DFT results

At the r²SCAN level, TiP₂ (1 0 1) (space group Pnma) shows a WF of 4.43 eV.

At the r²SCAN+rVV10 level, Nb₂SbSe₂ (space group P2₁/m) shows an atomic volume of 21.5 Å³/atom.

At the r²SCAN+rVV10 level, AgCu₂NbTe₄ (space group P4̄2m) shows a formation energy per atom of -0.31 eV/atom.

At the r²SCAN+rVV10 level, GdNb₂O₆ (space group P1̄) shows a net spin moment of 0.00 μB per atom.

According to r²SCAN+rVV10, Tl4SrTeSe2 (space group I4/mcm) has a G-modulus of 16 GPa and a Young's modulus E of 40 GPa.

According to DD-RSH-CAM with spin-orbit coupling, Bi₂Ge₃O₉ (space group P6₃/m) has a calculated excess of the smallest direct bandgap over the fundamental bandgap at the DD-RSH-CAM level of 0.00 eV.

At the r²SCAN level, Sc₂PbC MAX phase shows a compression modulus of 94 GPa.

According to GGA-PBEsol, BaMgSi (space group P4/nmm) has a G-modulus of 25 GPa and a Young's modulus E of 61 GPa.

According to r²SCAN, Mn₇Ni₅Al₄ (space group P4̄3m) has a crystallographic density D_x of 6.43 g/cm3, a formation energy with respect to competing phases of 37 meV atom⁻¹, a cohesive energy E_c of 4.11 eV/atom and a D(E_F) of 0.61 per eV per atom.

At the HSE level, NaAgSc₆I₁₂ (space group R3̄) shows a calculated band gap of 0.83 eV.

According to r²SCAN, MgPtSc8Te8 (space group R-3) has an atomic volume of 25.6 Å³/atom.

At the r²SCAN level, Nb₄O₅ (space group P4₂/nmc) shows a G-modulus of 127 GPa and a Young's modulus E of 325 GPa.

According to r²SCAN, the dilute limit of Sb doping in ε-FeSi (space group P2₁3) has an enthalpy of solution of Sb of 2.22 eV, a dissolution energy of antimony at saturation of 2.22 eV, a ΔV_rel(Sb) of 10.1 Å3 and a heat of solution at saturation minus that from the element of 0.00 eV.

According to DD-r²SCANH with spin-orbit coupling, delafossite CuAlO₂ (space group R3̄m) has a DD-r²SCANH direct–fundamental gap difference E_g,dir − E_g of 0.51 eV.

According to r²SCAN+rVV10, AuPO3 (space group Pmma) has a compression modulus of 47 GPa.

According to r²SCAN+rVV10, CsAgHfTe₃ (space group P2₁/m) has a compression modulus of 26 GPa.

According to HSE, In₃RhO₆ (space group Ia3̄) has a calculated E_g^dir of 2.49 eV and a calculated E_g (with SOC) of 2.27 eV.

At the r²SCAN+U+rVV10 level, Ca₅Ni₂O₉ (space group P321) shows a G-modulus of 59 GPa and a Young's modulus E of 151 GPa.

At the r²SCAN level, CuAl₃PN₅ (1 0 1) (space group P2₁) shows an ionization energy of 4.12 eV.

At the r²SCAN+rVV10 level, Cs₃Na₂SnP₃ (space group Cmce) shows a net spin moment of 0.00 μB per atom.

At the r²SCAN level, Ba3CaU4Pt8 (space group Cmm2) shows a net spin moment of 0.00 μB per atom.

According to r²SCAN, B₂Se₃ (space group R32) has a crystallographic density D_x of 2.65 g/cm3, a formation energy with respect to competing phases of 54 meV atom⁻¹ and a cohesive energy E_c of 4.15 eV/atom.

According to r²SCAN, MgAl₂Si₁₀O₂₄ (space group P1) has a G-modulus of 21 GPa and a Young's modulus E of 46 GPa.

At the r²SCAN+rVV10 level, a neutral Te monovacancy in KBa₄GaAs₂Te₃ (space group P2₁/c) (Te-rich) shows a formation energy E_f of 4.59 eV.